{"formula": "Ag2GeF6", "sg": "P21/c", "xc": "DFT-r2SCAN", "specific heat at constant volume at 298 K [J/(g K)]": 0.471}
{"formula": "CsHgAsS3", "sg": "P21/c", "xc": "r2SCAN+rVV10", "specific heat at constant volume at 298 K [J/(g K)]": 0.277}
{"formula": "YZrO3", "sg": "C2", "xc": "DFT-r2SCAN", "specific heat at constant volume at 298 K [J/(g K)]": 0.438}
{"formula": "BaLu2Te4", "sg": "Pnma", "xc": "r2SCAN+rVV10", "specific heat at constant volume at 298 K [J/(g K)]": 0.172}